First-principles data

Q: What does ωB97X-D3(BJ) give for the gas-phase oxidative addition NbHCp2 + Si2H6 → NbH(SiH3)2Cp2?
A: The first reactant's Hirshfeld charge on niobium is 0.39 e, the length of the Si-Si bond of the second reactant that undergoes reaction is 2.33 Å, the order of the reacting silicon-silicon bond in the second reactant from Mayer analysis is 0.95 and the Hirshfeld charge of the reacting Si atom in the second reactant is 0.2 e.